First-principles data

Formula & System & Theory & Remark & Result \\
\hline
diffusion of the interstitial H along the Σ19 (331)[1-10] symmetric tilt grain boundary in diamond-cubic Si & with charge 0 & DD-PBE0 & not checked against measurements & migration activation energy E$_a$,m parallel to [11$\bar{6}$] 0.63 eV \\
cubic ZrN & Va$_{N}$-mediated S$_{N}$ diffusion, path: the lowest for long-range travel & RPBE & not checked against measurements & migration energy barrier 3.70 eV \\
diffusion of the interstitial H along the (011) twin boundary in MnP-type NiSi & - & GGA-PBEsol & not checked against measurements & migration activation energy E$_a$,m parallel to [100] 0.54 eV; migration activation energy E$_a$,m parallel to [01$\bar{1}$] 0.54 eV; lowest activation energy for migration along the boundary minus that in the bulk 0.21 eV; migration barrier in the easiest direction minus the bulk's, plus the segregation energy 0.09 eV \\
diffusion of the Al self-interstitial in bulk NiAl & - & r²SCAN & this method missed its lab check; the defect's lowest form includes an antisite, and might come apart & activation energy for migration 0.37 eV \\